Computed values

Formula	Symmetry	Case	Functional	Remark	Result
Ge,Ti-codoped polar orthorhombic ZrO2 (Pca2₁) with 6.25% Ge and 6.25% Ti on the cation sites	-	zero stress, one Zr28Ge2Ti2O64 SQS supercell, coherent switching, oxygen moving across the cation planes, Pbcm pathway	r2SCAN+rVV10	the polar phase is strongly distorted	volume per cation site (TS) 32.41 Å^3; calculated electronic band gap (at the transition state) 3.5 eV
(2×1) Si(100) with Cl on every dimer atom, one each	-	etch step (*Si)2(*SiCl)SiCl + Cl(g) → (*Si)(*SiCl)SiCl2 + *Si• (Cl• breaking the Si-Si back bond; biaxially strained by +2%), 1.23 nm² supercell	transition-state theory on HSE06-D3(BJ)//r2SCAN+rVV10 with a ωB97M-V cluster correction	r2SCAN+rVV10 missed its lab check on barriers; a barrierless path may exist; semilocal DFT tends to lower or remove radicals' barriers; the saddle may be that of another motion; without the halogen atom's spin-orbit coupling	lg(r/s⁻¹) per free surface site at 25 °C, starting from the gas at a pressure of 1 Torr 5.0; lg(r/s⁻¹) per free surface site at 250 °C, starting from the gas at a pressure of 1 Torr 4.6; lg(r/s⁻¹) per free surface site at 600 °C, starting from the gas at a pressure of 1 Torr 4.4
Ir in place of one Al atom in the top plane of the Al/Ir-terminated IrAl(110) surface	-	-	r2SCAN+rVV10 on rescaled rev-vdW-DF2 geometries	the same calculation in rev-vdW-DF2 missed its lab check on pure metals	E_f(Ir_Al) with respect to solid Ir and Al 3.21 eV; segregation energy E_seg with respect to the same type of site at a depth of 4.4 Å (negative if this site is favoured) -1.20 eV
Nb2O5 in non-crystalline form	-	one N2 molecule, most stable site in a single supercell, center 2.77 Å from the nearest unperturbed host atom, shortest guest–host distance d(N–Nb) = 2.60 Å, static	r2SCAN+rVV10	a learned potential made the glass	overall charge on the molecule by Bader partitioning 0.00 e; intramolecular bond distance 1.110 Å; maximum atomic displacement of the glass 0.14 Å; glass deformation energy E_def 0.08 eV
gas-phase abstraction Ir(EtCp)(CO)2 + O → Ir(cyclo[C(CH2CH2)CHCHCHCH])(CO)2 + OH	-	-	r2SCAN-D4//ωB97X-D3(BJ)	the same calculation in ωB97M-V missed its lab check on transition metals' reaction enthalpies	ΔH_rxn at 298 K -32.0 kJ/mol
Ga-Zn-O in the amorphous phase (Ga:Zn at. ratio 1:5)	-	O atom (bonded to 1 Ga and 2 Zn; 3.76 Å from the defect) at an O vacancy (charge +2; the missing O was bonded to 4 Zn; nearest metals Zn at 1.9 Å, Zn at 2.0 Å, Zn at 2.3 Å, Zn at 2.4 Å and Ga at 2.9 Å)	r2SCAN meta-GGA	not checked against measurements; a learned potential made the glass; without the cell's charged background, about 0.2 eV higher per unit of positive charge; with the core hole its sign may differ	O 1s BE shift (initial state only) vs. mean O BE of the defect-free film -0.34 eV; initial-state O 1s core-level binding energy shift relative to the same atom in the defect-free structure 0.01 eV
V_O near the a-Hf0.5Zr0.5O2/a-SiO2 interface	-	at a depth of 0.3 Å in amorphous Hf0.5Zr0.5O2 from interface 1	HISS	one site in one model; shallow levels aren't counted; a lower structure may be missing	q(E_F = E_VBM), a-Hf0.5Zr0.5O2 2 e; equilibrium charge state at E_F = E_C in a-Hf0.5Zr0.5O2 0.00 e
KNbO3 perovskite	-	(111) film coherently strained by 0% in plane, Cm space group	r2SCAN+rVV10	not checked against measurements; functionals give different space groups	proportion of the valence band edge derived from oxygen states 1; Nb character of the CBM 0.84; O character of the CBM 0.14
shorted FeCAP made of (001)-oriented Pca21 ZrO2 and Au(111) electrodes	-	8 cation planes thick, fcc Au strained to fit the film, abrupt single-domain model, P relative to cubic fluorite, planes numbered from the interface P points away from	r2SCAN+rVV10	not checked against measurements; an electrode reconstructed	LDOS at E_F (cation plane 7) 0.0021 per eV per cation; LDOS at E_F (cation plane 8) 0.034 per eV per cation
CHNH adspecies on the Al termination of NiAl(100)	-	-	r2SCAN+rVV10//rev-vdW-DF2	the same calculation in rev-vdW-DF2 missed its lab check	formation energy w.r.t. CH4(g) + NH3(g) + H2(g) -0.04 eV
metal-insulator-metal stack (monoclinic HfO2(001), Ti3AlC(001) electrodes)	-	Ti atom (bonded to 3 O at 2.17 to 2.39 Å, 2 Al at 2.59 to 3.01 Å and 1 Ti at 3.33 Å; 3.2 Å from the defect's centre; 1.0 Å outside the electrode's outer plane) at F on C's site (2.1 Å into the electrode from the electrode's outer plane) in a stack	r2SCAN ΔSCF	atoms' shifts narrowly missed their lab check; one small model of the interface; includes a wider rearrangement of the stack; the stack's own moments are left out	defect-induced shift in the Ti 2p binding energy of the same atom 0.07 eV
an O dangling bond (backed by two Hf) with Cl in place of the O near the interface of amorphous HfO2 on monolayer MoS2	-	1.4 Å into the amorphous HfO2 from interface 2	HSE06+D3(BJ)	one site in one model; not checked against measurements	passivation reaction energy (negative if exothermic) exchanging atoms with Cl2 molecules and O2 molecules (Fermi level at mid-gap of monolayer MoS2) -0.73 eV
a-InGaZnO4 (low density, 5.24 g/cc)	-	O atom (bonded to 2 In and 2 Zn; 3.05 Å from the defect) at an O vacancy with one H 2.8 Å away (charge -1; as H on metal; the missing O was bonded to 2 Ga and 2 Zn; the metals nearest to the vacant site are Ga at 1.5 Å, Ga at 1.6 Å, Zn at 2.5 Å, Zn at 2.8 Å and Ga at 3.6 Å)	LAK on r2SCAN geometries	such values missed their lab check; a learned potential made the glass; metals trap two of the electrons, and in HSE06 such forms are almost never as stable as charge +1	¹⁷O NMR quadrupolar coupling parameter C_Q 5.72 MHz
gas-phase formation of SiClF2CH3 and CH4 from SiClF(CH3)2 and HF by protonolysis	-	-	ωB97X-D3(BJ)	-	internuclear separation of the reacting Si–C bond in the first reactant 1.85 Å; Mayer bond order of the reacting Si-C bond in the first reactant 1.15; Si Hirshfeld charge (first reactant) 0.45 e; length of the reacting H–F bond in the second reactant 0.93 Å; H–F Mayer bond order in the second reactant (reacting bond) 0.97
free-standing Hf0.5Zr0.5O2 slab (parent phase: tetragonal P42/nmc, orientation: (112), cation layers: 8)	-	Miller indices referred to a 3.6 × 3.6 × 5.2 Å cell, alternating Hf and Zr planes, 3 HCl adsorbed per 37 Å² cell on each surface	r2SCAN+rVV10	not checked against measurements; it may have no barrier to the lower form; sensitive to the arrangement of H; only metastable	interlayer relaxation between cation layers 7 and 8 relative to the bulk (numbered from the surface with the higher vacuum level) -1.4 %
wurtzite ZnO	P6_3mc	substitutional molybdenum impurity at the zinc site, q = +3, 1 unpaired spin, defect density 1e20 cm⁻³, without phonon-carrier scattering	r2SCAN + T-matrix and Boltzmann transport	this method missed its lab check on dopants that give free carriers; leaves out scattering by the defect's spin or reorientation; the longest shear waves are probably too slow	average phonon-defect scattering rate at 0.5 THz due to the mass difference only 0.0028 ns⁻¹; average phonon-defect scattering rate at 1 THz due to the mass difference only 0.045 ns⁻¹
In-Ga-O in the amorphous phase (In:Ga at. ratio 1:5)	-	O atom (bonded to 4 Ga at 1.92 to 2.10 Å), quenched structure 7, no defects	r2SCAN with semicore states	such values missed their lab check; a learned potential made the glass	¹⁷O NMR quadrupolar coupling parameter C_Q -2.90 MHz
[VO2(C2H4O2)2(H2O)2]⁺ cation in water	-	distorted octahedral, singlet, ligand bound by 2 carboxyl O, protonated at carboxyl O ×2; ligand, in any protonation state: acetate	B3LYP-D4/C-PCM with no outer waters	-	distance from the most positive H to its bonded O atom 0.973 Å; zero-point energy (ZPE) 480.8 kJ/mol; co-ordination number of the vanadium centre 6
GaSb-I	-	vacant antimony site, spin magnetic moments of 0 and 1 μB in charge states +1 and 0, respectively	HSE06 hybrid DFT	one charge is never the lowest (negative U)	(+/0) thermodynamic transition level above the valence band edge 0.47 eV; (+/0) thermodynamic transition level below the conduction band edge 0.30 eV
GeS2 in non-crystalline form	-	reaction Ge-S + HCl → Ge-Cl + H-S of one molecule with one Ge-S bond, attack on Ge bonded to 3 S, cleaving one 2.14 Å bond to S that bridges 2 Ge at 104°, site chosen for low product energy	PBE0-D3(BJ) on r2SCAN+rVV10 geometries	a learned potential made the glass; the molecule splits at another bond first; the attacked bond doesn't fully break	calculated supercell band gap at Γ in the product state 2.95 eV
Al2Sc	Fd-3m	freestanding 2.4-nm-thick (111)-oriented thin film, slab of 21 atomic layers cleaved to leave Al 1.64 Å above the underlying Sc plane on each face	RPBE on rescaled r2SCAN geometries	-	density of states at the Fermi level 0.632 states/(eV atom)
Mo2C	Pbcn	vacancy-assisted rhodium migration, substituting for Mo, with an Mo vacancy partner, cell setting a < c < b	RPBE on r2SCAN geometries	not checked against measurements; activation energies built on it missed their lab check	energy barrier for migration parallel to [001] 2.75 eV; in-plane (010) migration barrier, upper bound 2.81 eV; upper bound on the migration barrier for three-dimensional diffusion 2.96 eV
polar orthorhombic (Pca21) ZrO2 with La on 6.25% of the cation sites and Cl on 3.12% of the anion sites	-	stress-free, one quasi-random Zr30La2O62Cl2 cell, single domain, axis 1 the long one and 3 along the polarization as counted from fluorite	r2SCAN+rVV10	not checked against measurements	elastic stiffness constant C11 332 GPa; elastic stiffness constant C22 341 GPa; elastic stiffness constant C33 326 GPa; elastic stiffness constant C23 111 GPa; elastic stiffness constant C13 93 GPa; elastic stiffness constant C12 133 GPa
tetragonal (P42/nmc) Hf0.25Zr0.75O2:La with La at a cation-site fraction of 12.5% and compensating V_O at an O-site fraction of 3.12%	-	fully relaxed, single Zr21Hf7La4O62 SQS	r2SCAN+rVV10	the tetragonal cell is distorted, and is tetragonal only on average	average Bader charge per La atom 2.15 e; average Bader charge per Zr atom 2.69 e; average Bader charge per Hf atom 2.72 e; average Bader charge per O atom -1.36 e
α-Al2O3	R-3c	germanium–carbon defect pair (Ge(Al)–C(Al)), charge-state-specific ground-state geometry	HSE06 hybrid DFT	not checked against measurements	(2+/+) thermodynamic transition level above the valence band edge 4.40 eV; pressure coefficient of the (+2/+1) transition level relative to the valence band maximum -18 meV/GPa; pressure coefficient of the (+2/+1) transition level relative to the conduction band, as depth below the CBM 70 meV/GPa
HfO2/GaN(0001) interface with a nearby oxygen vacancy	-	interface 1, GaN (0001) (Ga face)/amorphous HfO2, d = 3.7 Å into the HfO2, site bonded to 3 Hf atoms, Fermi level at the VBM of GaN, against O2 molecules	HSE06 hybrid DFT	one site in one model; not checked against measurements	ΔE_f, charge state 0 6.21 eV
bare In0.5Ga0.5As(110)	-	surface As atom (bonded to 2 Ga and In, and to Cl of the adsorbate; 0.6 Å below the adsorbate-free surface's top heavy atom) beside reacted Cl2 (split into Cl (on In) and Cl (on As)), coverage 0.69 per nm²	HSE06 ΔSCF on r2SCAN+rVV10 geometries	its lab check passed, but had no case like this; the alloy is an ordered stand-in; its calibration, in a metal, may not carry over; other products may be lower	As 3d5/2 binding energy (referenced to the vacuum level of the adsorbate-free surface, calibrated to one measured line) 46.79 eV
product complex for the gas-phase ligand-exchange reaction TiI4 + Ga(CH3)3 → Ti(CH3)I3 + Ga(CH3)2I	-	singlet spin state	ωB97X-D3(BJ)	-	length of the Ti–I bond that is cleaved in the reaction 2.76 Å; Mayer bond order of the Ti–I bond broken in the reaction 0.72; length of the Ga–C bond that is cleaved in the reaction 4.37 Å; Mayer bond order of the Ga–C bond broken in the reaction 0.00; Ti–C distance (bond formed in the reaction) 2.01 Å; Mayer bond index of the Ti-C bond that the reaction creates 1.26
Cr impurity in the Σ5 (001) twist GB of fcc Rh	-	Rh-site substitution at the loosest site, GB area per solute 0.72 nm²	r2SCAN meta-GGA	this method missed its lab check	solute binding energy relative to a substitutional site in bulk Rh, negative if bound 0.10 eV
amorphous multicomponent oxide with In, Ga and Zn cations in a mole ratio of 1:3:6	-	O atom (bonded to 1 Ga and 3 Zn; 3.11 Å from the defect) at an O vacancy with one H 4.0 Å away (charge -1; as H on metal; the missing O was bonded to 2 Ga and 2 Zn; the metals nearest to the vacant site are Ga at 1.3 Å, Zn at 1.8 Å, Zn at 2.0 Å, Zn at 3.1 Å and Ga at 3.6 Å)	r2SCAN meta-GGA	such values missed their lab check; a learned potential made the glass; metals trap two of the electrons, and in HSE06 such forms are almost never as stable as charge +1; includes a lasting rearrangement of the glass	¹⁷O NMR quadrupolar coupling parameter C_Q 2.32 MHz; electric-field-gradient (EFG) asymmetry η 0.76
A-La2O3	-	vacancy–yttrium defect pair (Va(O)–Y(La)), charge-state-specific ground-state geometry	DD-r2SCAN	the supercell may bias an open shell's anisotropy; not checked against measurements	lowest eigenvalue of the elastic dipole tensor in charge state +1, with the Fermi level at the VBM (positive for lattice expansion) -2.6 eV; intermediate principal value of the force dipole tensor (elastic dipole, positive for dilation of the crystal) in the +1 charge state, E_F at the valence band top -1.7 eV; elastic dipole tensor, max. principal value (q = +1, E_F at VBM, > 0 for expansion) -1.3 eV
CoSi2	Fm-3m	randomly placed Cu atoms on Co sites, 12.1 per 100 lattice sites, or 36% of the Co sites, atoms at rest, averaged over directions	LDA + Kubo-Greenwood on PBEsol geometries	-	residual resistivity ρ_0 25.0 μΩ-cm; specific residual resistivity of the defects ρ_0/c 2.1 μΩ cm per % of sites